DFT results

* tetragonal Ag2 La3 Mg1 (P4/mmm): r2SCAN meta-GGA plasma frequency ωp 3.79 eV, root-mean-square Fermi velocity 4.53 ×10⁵ m/s, resistivity–mean free path product (ρλ) 17.3 ×10⁻¹⁶ Ω m², minimum unscreened plasma frequency 3.46 eV, maximum Drude plasma frequency 3.94 eV, ρ × λ (best axis) 16.5 ×10⁻¹⁶ Ω m²
* monoclinic Au1 Nb2 Ta6 (C2/m): r2SCAN meta-GGA shear modulus 58.2 GPa, elastic modulus 159 GPa, lateral contraction ratio ν 0.37, density 15.2 g/cm3, bulk modulus B 198 GPa, A^U 0.21
* Sc2V4Zn3C3 (C2/c): r2SCAN meta-GGA Bader partial charge averaged over Sc sites 1.62 e, Bader partial charge averaged over V sites 1.17 e, Bader partial charge averaged over Zn sites -0.78 e, Bader partial charge averaged over C sites -1.86 e
* Ag3(AsF6)I2 (C2/m): r²SCAN+rVV10 calculated bandgap energy 2.1 eV
* graftonite Fe3(PO4)2 (P21/c): r²SCAN+U shifted to the HSE06 gap real part of the refractive index at 589 nm with the electric field 34° off the a axis 1.76, refractive index at 589 nm in a direction 6° from the b axis 1.77, n(589 nm) at 24° from c 1.77
* MgIr3B (P-62m): r2SCAN meta-GGA density of states at the Fermi level with spin-orbit coupling 0.55 per eV per atom, cohesive energy Ec including the spin-orbit interaction 5.80 eV per atom
* monoclinic Al1 Pd2 Y2 (C2/c): r2SCAN meta-GGA Al-site Vzz -1.16 ×10²¹ V/m², electric field gradient asymmetry η at the aluminum nucleus 0.37, magnitude of the Al quadrupole coupling constant 4.12 MHz, highest-frequency Al NQR line 1.20 MHz
* monoclinic Li1 O3 W1 (C2/m): r²SCAN+U electron density-of-states effective mass 13 m_e, effective density of states in the conduction band at 300 K 1.2e+21 cm⁻³, energy separation between the two lowest conduction bands 0.60 eV, mh* 2.3 m_e, hole density-of-states effective mass 2.8 m_e, NV (300 K) 1.1e+20 cm⁻³
* Sc3CuAu2In3 (P-62m): r2SCAN meta-GGA λ_dip (reflectance) 440 nm, R_min at the reflectivity dip 44 %
* orthorhombic Fr1 Hg1 Na1 Se2 (Cmme): r²SCAN+rVV10 hole effective mass along b 0.97 m_e, effective hole mass along the crystallographic c axis 1.5 m_e, effective mass of holes in the a direction 14 m_e
* monoclinic Cu1 Hg1 Se2 Tl1 (P2/c): r²SCAN+rVV10 occupation n_6s per Tl atom 1.9, centre of gravity of the occupied Tl 6s states with respect to the top of the valence band -5.06 eV, occupation n_6p per Tl atom 1.0, occupation n_3d per Cu atom 9.7, centre of gravity of the occupied Cu 3d states with respect to the top of the valence band -2.48 eV, occupation n_5d per Hg atom 9.9
* monoclinic C₁₇H₁₈O₂ (P2₁): r²SCAN+rVV10 conduction-band effective mass 8.60 m_e